- Si₂CN₄ (Aea2), point defect Naᵢ: r²SCAN Bader charge on Na for defect charge state q = +1 0.89 e
- alpha-As₂Te₃ (C2/m), point defect Na_As, 4i site, CN = 3 (Te), mean d = 2.66 Å: r2SCAN+rVV10 Bader charge on Na for defect charge state q = 0 0.84 e, Bader charge on Na for defect charge state q = -2 0.83 e
- ScAl₇N₈ (Cm), point defect Na_Al, ordered-alloy cell, site 2a, N coordination number 4, mean interatomic distance to these N atoms 1.91 Å: r²SCAN (remark: this charge state isn't settled) Bader charge on Na for defect charge state q = +4 0.83 e, Bader charge on Na for defect charge state q = -2 0.81 e
- beta-MoSi₂, point defect Naᵢ: r²SCAN (remark: the guest may have taken a host atom's site; this charge state isn't settled; may be far off, from a poor partition) Bader charge on Na for defect charge state q = -1 0.71 e
- 2H-MoS₂, point defect Naᵢ: r2SCAN+rVV10 Bader charge on Na for defect charge state q = +1 0.84 e
- In₃AlAs₄ (P4̄3m), point defect Naᵢ, atomically ordered alloy: r2SCAN+rVV10 Bader charge on Na for defect charge state q = +1 0.80 e
- Zn2SnO4 (P4122), interstitial Na: r²SCAN Bader charge on Na for defect charge state q = +1 0.85 e
- tetragonal PbTiO₃ (P4mm), point defect Na_Ti: r²SCAN Bader charge on Na for defect charge state q = -1 0.87 e, Bader charge on Na for defect charge state q = -3 0.86 e
- c-In₂O₃, point defect Na_In, substitutional on Wyckoff letter d (multiplicity 24), surrounded by 6 oxygen atoms averaging 2.19 Å away: r²SCAN Bader charge on Na for defect charge state q = 0 0.86 e, Bader charge on Na for defect charge state q = -2 0.87 e
- hexagonal La2O3 (P-3m1), Na on La's site: r²SCAN Bader charge on Na for defect charge state q = 0 0.87 e, Bader charge on Na for defect charge state q = -2 0.87 e
- MgO (Fm-3m), interstitial Na: r²SCAN Bader charge on Na for defect charge state q = +1 0.76 e
- zinc-blende AlP (F-43m), Na on Al's site: r²SCAN Bader charge on Na for defect charge state q = -2 0.78 e